Simulation summary

At the transition-state theory on rev-vdW-DF2//r²SCAN+rVV10 (no better than guessing on published processes) level, the initial uptake of tricarbonyl(1,3-cyclohexadiene)ruthenium after the inhibitor pyridine (100 Pa; a layer with a one-molecule gap in each cell wherever it stays) on bare TiN(100) against amorphous SiO2 terminated by 4.1 OH per nm² (10 Pa precursor partial pressure) (remark: this method missed its lab check on sticking probabilities; first steps on ideal surfaces, not a film's selectivity; one patch of a glass that a learned potential made; the limits are for a further step that takes 1 s or no time; the slab has a lower form; this approach missed its lab check on selectivity; uptake on SiO2 may be too low; uptake on TiN(100) may be too low) shows a lower end of the estimated range of log10 of the TiN(100) versus SiO2 uptake-rate ratio at 150 °C of -18.4, a lower end of the estimated range of log10 of the TiN(100) versus SiO2 uptake-rate ratio at 250 °C of -17.4, a lower end of the estimated range of log10 of the TiN(100) versus SiO2 uptake-rate ratio at 350 °C of -16.8, a log10 of the TiN(100)/SiO2 uptake rate ratio, upper limit, at 150 °C of -9.0, a log10 of the TiN(100)/SiO2 uptake rate ratio, upper limit, at 250 °C of -5.2 and a log10 of the TiN(100)/SiO2 uptake rate ratio, upper limit, at 350 °C of -4.8.